{"formula": "cubic gallium(III) phosphide", "case": "silicon–vacancy complex (SiGa–VP), charge -1, spin 1/2, about C1 symmetry, nucleus: P with 4 Ga at 2.35 to 2.39 Å, 2.39 Å from the atom with the most spin", "xc": "PBEsol on HSE06 geometries", "remark": "a lower, rearranged state exists; the isotropic part lacks core polarization; in a test radical the isotropic part was over 25% off the all-electron value", "isotropic ³¹P hyperfine coupling constant [MHz]": 122, "b(³¹P) (A∥ = a + 2b) [MHz]": 14.7}
{"formula": "zinc blende indium(III) phosphide", "sg": "F-43m, cubic", "case": "cadmium–cadmium complex (CdIn–CdIn), charge -1, spin 1/2, about C2v symmetry, nucleus: P with 2 In at 2.52 Å and 2 Cd at 2.60 Å, with the most spin", "xc": "r2SCAN on HSE06 geometries", "remark": "probably depends on the cell's size; the isotropic part lacks core polarization", "isotropic ³¹P hyperfine coupling constant [MHz]": 73.1, "b(³¹P) (A∥ = a + 2b) [MHz]": 84.3}